Calculated properties

[r2SCAN meta-GGA] La6MgZn [I4/mmm] (remark: metallic, and in good metals electrons carry most of the heat): bulk over shear modulus = 1.60, longitudinal sound speed = 3.17 km/s, transverse sound speed = 1.85 km/s, mean sound speed = 2.05 km/s, Debye temperature = 189 K, minimum lattice thermal conductivity = 0.37 W/(m K)
[r2SCAN meta-GGA] Nb3Fe4Ge4 [Immm]: largest spin moment within a sphere = 2.48 μB, best other order less best altermagnet = -4.1 meV per magnetic atom
[HSE06 hybrid DFT] KLiHgTe₂ [I4̄m2]: calculated least direct gap = 1.34 eV, calculated band gap with spin-orbit coupling = 1.14 eV, calculated least direct gap with spin-orbit coupling = 1.14 eV
[r2SCAN meta-GGA] VGa12Al6 [R-3]: formation energy = 0.00 eV per atom